Simulation summary

| Crystal | Symmetry | Case | Theory | Result |
|---|---|---|---|---|
| Ge5S2Se2Te | R3m | - | DFT-LDA | formation enthalpy -0.2 eV/atom |
| MoN | P63/mmc, hexagonal | -2.4% (11-20) biaxial strain | MS-PBEl | near-Fermi-level density of states (DOS, window half-width ≈ 0.2 eV) 0.357 states/eV per atom; elastic strain energy 29.71 meV per atom; mean in-plane stress (negative in compression) -19.62 GPa |
| GaAl3As3Sb | Cm | -1.5% biaxial strain in the (100) plane | DD-RSH-CAM | calculated bandgap 1.5 eV |
| Zn2Si | Fm-3m, cubic | - | HSE12s | volume per atom 17 Å3/atom |